Calculated properties

Rb2ThF6 (P-62m), F vacancy, site 3g at 0.67 0 0.5 | r²SCAN with HSE06 band edges (remark: further charges may be stable) | unpaired-spin count for q = +1: 0.00 | unpaired-spin count for q = 0: 1 | unpaired-spin count for q = -1: 0.00
Ca2TiSnSi2O10 (P-1), Sn vacancy | r²SCAN with HSE06 band edges | unpaired-spin count for q = +4: 0.00 | unpaired-spin count for q = +3: 1 | unpaired-spin count for q = +2: 0.00 | unpaired-spin count for q = +1: 1 | unpaired-spin count for q = 0: 0.00 | unpaired-spin count for q = -1: 1
SrMgF4 (Cmc2_1), La atom occupying a Sr lattice site | r²SCAN with HSE06 band edges (remark: further charges may be stable) | unpaired-spin count for q = +1: 0.00 | unpaired-spin count for q = 0: 1
CaCl2-type PtO2, O vacancy | r²SCAN with HSE06 band edges (remark: further charges may be stable) | unpaired-spin count for q = 0: 0.00 | unpaired-spin count for q = -1: 1
bixbyite In2O3 (Ia-3), La on In's site, site 24d at 0.28 0 0.25 | r²SCAN with HSE06 band edges | unpaired-spin count for q = +1: 1 | unpaired-spin count for q = 0: 0.00
ZnWO3F2 (Cmcm), O antisite on the F site | r²SCAN with HSE06 band edges | unpaired-spin count for q = +1: 2 | unpaired-spin count for q = 0: 1 | unpaired-spin count for q = -1: 0.00
Ba5V3O12F (P6_3/m), F vacancy | r²SCAN with HSE06 band edges | unpaired-spin count for q = +1: 0.00 | unpaired-spin count for q = 0: 1 | unpaired-spin count for q = -1: 2
ordered W0.75Mo0.25Se2 (P-6m2), W vacancy, site 1a at 0 0 0 | r²SCAN+rVV10 with HSE06 band edges (remark: further charges may be stable) | unpaired-spin count for q = +1: 1 | unpaired-spin count for q = 0: 2 | unpaired-spin count for q = -1: 3 | unpaired-spin count for q = -2: 0.00